Computed values

crystal  symmetry  case  functional  remark  result
the reaction SiH3SiH2SiH2* → SiH3SiH2* + SiH2* on Mo/Si-terminated tetragonal MoSi2(110)  -  -  r²SCAN+rVV10//rev-vdW-DF2  not checked against measurements; a bond is so stretched that an adsorbate may be little more than its pieces; an adsorbate has partly split  reaction energy with each species adsorbed separately -0.27 eV
amorphous In-Ga-Zn oxide (In:Ga:Zn = 1:2:1)  -  O atom (bonded to 1 In and 2 Zn; to 2 In and 2 Zn without the defect; 2.75 Å from the defect) at an O vacancy (charge +2; the missing O was bonded to 1 In, 1 Ga and 1 Zn; nearest metals Ga at 1.9 Å, Zn at 2.1 Å, In at 3.0 Å, In at 3.1 Å and In at 3.4 Å)  HSE06 on r²SCAN geometries  such values missed their lab check; a learned potential made the glass; the structure isn't a minimum in HSE06; includes a lasting rearrangement of the glass  ¹⁷O C_Q 5.26 MHz
uncovered (010) surface of beta-phase Ga₂O₃  -  etch step HBr(g) → Br (on 2 Ga) + H (on 1 O) (HBr splitting its H-Br bond, starting over Ga and O), periodic slab with a lateral area of 1.37 nm²  RPBE//r²SCAN+rVV10  not checked against measurements; the surface is metastable, as it has a lower form  energy of reaction (infinitely separated reactants to product) -1.97 eV; E_product,min − E_reactants for the same dissociation, product bonding not necessarily as written -2.05 eV
O-vacancy defect near the interface between GeO₂ and Ge(110)  -  interface 1, depth 0.3 Å into a-GeO₂, 2 germanium neighbors  HSE06  one site in one model; one charge is only metastable; a charge may be bound only by the small cell; this method missed its lab check  mass-weighted displacement ΔQ between charge states 0 and -2 12.6 amu^½ Å
aqueous oxidation of the Ge-Si bond of Ge(OH)2-Si on an edge of a ten-atom cage cut from silicon and capped with H, as on a (100) face, with Si elsewhere (a cluster model of SiGe) by H2O2  -  stepwise oxidative pathway, 1 M etchant, 3 added explicit waters  ωB97M-V/C-PCM//B3LYP-D4  this method missed its lab check; in ωB97M-V/SMD it lies below a neighboring minimum, so is no barrier from that side  ΔG(separated reactants → TS2) for Ge–Si bond cleavage with transfer of hydrogen at 25 °C 50.4 kJ/mol
amorphous ternary oxide containing gallium and zinc in a mole ratio of 5 to 1  -  O atom (of those within 4 Å) whose 1s level changes most at an O vacancy (charge 0)  r²SCAN with a full core hole  such values missed their lab check; a learned potential made the glass; some sites include a lasting rearrangement of the glass  O K-edge XAS centroid shift versus the same atom in the defect-free cell, averaged over 7 sites with 3 Ga neighbours -0.06 eV; 3-site average of the K-edge NEXAFS centroid shift for O bonded to 3 Ga and 1 Zn, with respect to the same atom in the defect-free cell -0.09 eV
amorphous 2:1:2 indium-gallium-zinc oxide  -  O atom (bonded to 2 In, 1 Ga and 1 Zn; to 2 In and 1 Ga without the defect; 2.00 Å from the defect) at an O vacancy (charge +2; the missing O was bonded to 2 In, 1 Ga and 1 Zn; nearest metals Ga at 1.6 Å, Zn at 2.1 Å, In at 2.6 Å, In at 2.8 Å and Zn at 3.4 Å)  LAK on r²SCAN geometries  such values missed their lab check; a learned potential made the glass  ¹⁷O C_Q 4.01 MHz
layered hexagonal (held flat) ZnO with Na on 4.17% of the cation sites and Y on 4.17% of the cation sites  -  stress-free, one quasi-random Zn44Na2Y2O48 cell  PBEsol  not checked against measurements  unit-cell parameter a 3.447 Å; c lattice parameter 4.505 Å
amorphous ternary oxide containing gallium and zinc in a mole ratio of 1 to 5  -  O atom (neighbours Ga at 1.91 Å (which has 3 O), Zn at 2.00 Å (4 O), Zn at 2.00 Å (4 O), Zn at 2.17 Å (4 O); 2.48 Å from the defect) at an O vacancy (charge 0; the missing O was bonded to 1 Ga and 3 Zn; nearest metals Ga at 1.4 Å, Zn at 1.7 Å, Zn at 2.0 Å, Zn at 2.3 Å and Zn at 3.4 Å), spectral broadening 1 eV, measured ZnO peak used as the energy calibration standard  r²SCAN with a full core hole  such values missed their lab check; a learned potential made the glass  O K-edge onset energy (σ = 0.25 Mb) 532.21 eV; O K-edge XAS centroid (528–548 eV) 538.50 eV; O K-edge XANES peak energy (peak 1 of 2) 535.3 eV; position of the 2nd of 2 oxygen K-edge absorption peaks 539.4 eV
the reaction PtF6* + Si(CH3)3* → PtF5* + SiF(CH3)3* on Pt(111)  -  -  RPBE//rev-vdW-DF2  the saddle is only one stage's, and another may be higher; a lower minimum lies just before the saddle; DFT didn't follow the whole path  E_act vs. separately adsorbed reactants 0.76 eV
4H-silicon carbide  -  defect pair of C-site F and a C-on-Si antisite defect (F_C–C_Si), 4H, q = -1, C site (4 × Si at 1.88–1.90 Å) + Si site (4 × C at 1.89–1.90 Å)  r2SCAN  such values missed their lab check  initial-state ΔE_B(C 1s) w.r.t. perfect crystal (one atom at r = 4.2 Å from defect center, higher-valued of 2 site types at this r) 0.04 eV; C 1s E_B(defective) − E_B(pristine) in the initial-state picture for an atom 4.8 Å from the defect centre -0.48 eV
second transition state in the aqueous cleavage of the Y-O bond of Y(OH)2(H2O)-OSi(OH)3 (a cluster model of a silicate of Y) by H2O2 (keeping its O-O bond)  -  3 further explicit waters, etchant at 1 mol/L, a path on which the metal first binds the new group; at this point: Y-O breaks  ωB97M-V/SMD//B3LYP-D4  -  Wiberg bond index (WBI) for the Y-O bond to the departing group 0.11; IAO atomic charge at the Y centre 1.42 e; IAO charge q(O) of the leaving atom -1.05 e
diamond-cubic Ge  Fd-3m  As on Ge's site next to N on Ge's site, at the measured lattice, charge 0, C3v symmetry  HSE06  -  mean bond length d_N–Ge from the defect N to its 3 nearest Ge atoms (64-atom host supercell, 1×1×1 k-mesh) 1.937 Å
gas-phase addition Mo((CH3)3CN)2Cl2 + HI → Mo((CH3)3CNH)((CH3)3CN)Cl2I  -  -  ωB97X-D3(BJ)  -  Hirshfeld stockholder charge of the first reactant's molybdenum atom 0.70 e; length of the reacting H–I bond in the second reactant 1.61 Å; Mayer's bond order for the reacting hydrogen-iodine bond in the second-listed reactant 0.99
CuAl₂(001) surface reaction AlH(CH₃)₂* → Al(CH₃)₂* + H* (θ phase, Al-terminated slab, 6.8 at./nm² of preadsorbed I)  -  simulation cell of 1.46 nm² in the surface plane  r²SCAN+rVV10//rev-vdW-DF2  the same calculation in rev-vdW-DF2 missed its lab check on clean surfaces' barriers; the surface itself rearranges; the layer rearranges into a higher form than its reference, and a lower one may exist; it binds differently on the clean surface  change in transition-state energy from the clean surface, with both energies relative to the gas 0.79 eV
amorphous Si2N2O with 1.7 NH2, 3.4 OH and 3.4 NH per nm²  -  etch step (*N)(*O)2Si(NH2) + HF(g) → (*N)(*O)SiF(NH2) + *OH (HF breaking the Si-O back bond), at the Si that starts bonded to O at 1.63, O at 1.64, N at 1.71 and N at 1.72 Å, whose 1.63 Å bond breaks, 1.18 nm² cell  r²SCAN+rVV10  not checked against measurements; its edge-sharing tetrahedra may be unusually reactive; one patch of a glass that a learned potential made; one site of one small amorphous model; the surface is metastable, as it has a lower form  energy of reaction (infinitely separated reactants to product) -0.36 eV